Calculated properties

| Compound | Space group | System | Method | Remark | Result |
|---|---|---|---|---|---|
| one Rh atom on free-standing monolayer 1H-MoTe2 with O in place of one Te of the upper face | - | where it lands from below | r2SCAN+rVV10 | - | electrons lost by Rh according to Bader charge analysis -0.26 e; Hirshfeld moment on Rh 0.46 μ_B; total spin magnetic moment 1 μ_B; d_min(Rh–Te) 2.47 Å; d_min(Rh–Mo) 2.90 Å |
| step in which adsorbed Rh(CH₂CHCH₂)₃ and adsorbed O react to give adsorbed Rh(CH₂CHCH₂)₂ and adsorbed CH₂CHCH₂O on Rh(111) | - | - | RPBE//rev-vdW-DF2 | a lower path, on which other bonds change too, may exist; only an estimate, as no saddle converged | Ea relative to separately adsorbed reactants 0.16 eV |
| ruthenium metal (Ru) | P6₃/mmc, #194 | Ti on Ru's site at the coherent twin boundary on (10-11) | RPBE on r2SCAN geometries | not checked against measurements; the reference site may not be converged | segregation energy at the smaller site in the fault plane (negative = bound) -0.006 eV; ΔE_seg (most favorable site near the fault, negative = segregation favored) -0.245 eV |
| gas-phase oxidative addition MoCp(CO)(NO) + H2 → MoH2Cp(CO)(NO) | - | - | PBE0-D3(BJ)//ωB97X-D3(BJ) (ωB97X-V for some structures) | the same calculation in ωB97M-V missed its lab check on transition metals' reaction enthalpies; a species has a lower, rearranged form; a species is a high-lying quintet, not what would really form | molar reaction enthalpy ΔrH at T = 298 K 182.9 kJ/mol |
| AlN in the flat-layer P6_3/mmc-type hexagonal structure (planarity imposed), 8.33% of cation sites occupied by Lu | - | epitaxially strained to the (0001) plane of the wurtzite phase at -1% biaxial strain, single Al₄₄Lu₄N₄₈ SQS | DFT-PBEsol | not checked against measurements | energy relative to the wurtzite film 440.1 meV per formula unit |
| fluorite AuAl2(110) with 7.8 O atoms per nm², deposited at random and annealed | - | averaged over 2 configurations, surface cell area 153 Å² | r2SCAN + Boltzmann transport | this method missed its lab check on pure metals; the bare face reconstructs in this cell | diffuse scattering fraction 1 - p (0 for specular scattering) 0.865; one surface's contribution to (ρ − ρ0)d in a thick film, averaged over all current directions 15.37 μΩ cm nm; one surface's contribution to (ρ − ρ0)d in a thick film with current along [1-10] 15.57 μΩ cm nm; one surface's contribution to (ρ − ρ0)d in a thick film with current along [001] 15.17 μΩ cm nm |
| defect complex of Al_Ga and H near the interface of amorphous HfO₂ on amorphous InGaZnO₄ | - | 1.0 angstroms inside the InGaZnO₄ (amorphous) from interface 1 | HISS | one site in one model; shallow levels aren't counted | stable charge q between the valence and conduction band edges of a-InGaZnO₄ 1 e |
| corundum (aluminum oxide) | - | nickel in an interstitial position, net charge 0 e | DFT-r2SCAN | such values missed their lab check, which had only other elements | Al 2p binding energy shift from the defect-free crystal in the initial-state approximation, for one atom 2.2 Å from the defect centre (lower value of 2 site types at this distance) -0.21 eV; initial-state Al 2p core-level shift (CLS, binding-energy scale) from pristine bulk for one atom in the shell 2.2 Å from the defect center, higher in value of the shell's 2 site classes -0.13 eV; Al 2p EB(defective) − EB(pristine) in the initial-state picture for an atom 2.3 Å from the defect centre 0.03 eV; Al 2p binding energy shift from the defect-free crystal in the initial-state approximation, for one atom 2.5 Å from the defect centre (lower value of 2 site types at this distance) 0.08 eV; initial-state Al 2p core-level shift (CLS, binding-energy scale) from pristine bulk for one atom in the shell 2.5 Å from the defect center, higher in value of the shell's 2 site classes 0.16 eV; Al 2p EB(defective) − EB(pristine) in the initial-state picture for an atom 3.1 Å from the defect centre 0.01 eV |